am-InGaZnO4, Ga atom (bonded to 5 O; 3.38 Å from the defect) at an O vacancy (charge +2; the missing O was bonded to 2 Ga and 1 Zn; nearest metals Ga at 2.3 Å, Zn at 2.6 Å, Ga at 3.0 Å, Ga at 3.4 Å and Zn at 3.4 Å) | r²SCAN (remark: such values missed their lab check; a learned potential made the glass) | ⁷¹Ga NMR quadrupolar coupling parameter C_Q 8.2 MHz | electric field gradient asymmetry parameter 0.58